{"compound": "(100) BaNi2PAs surface", "space_group": "I4mm", "system": "5.9 Å film", "method": "PET-OMat-S (machine-learned potential)", "surface energy [J/m²]": 0.68}
{"compound": "B19 TiPt", "system": "neutral Pt vacancy (V_Pt), 32-atom cell, Ti-rich", "method": "DFT (r2SCAN)", "defect formation energy [eV]": 1.24}
{"compound": "(11-20) wurtzite AlP surface", "space_group": "P63mc", "system": "7.7 Å film", "method": "DFT (PBEsol)", "mean distance to the nearest neighbour [Å]": 2.328, "distance between the film's outermost nuclei [Å]": 6.163, "shortest distance between two atoms [Å]": 2.306}
{"compound": "(100) intermetallic LaCuAl3 surface", "space_group": "I4mm", "system": "10.6 Å film", "method": "PET-MAD-S 1.6 (machine-learned potential)", "surface energy [J/m²]": 1.32}